Calculated properties

HgFe(SCN)4 (I-4) / DFT (r2SCAN) / atomic volume 20 A^3/atom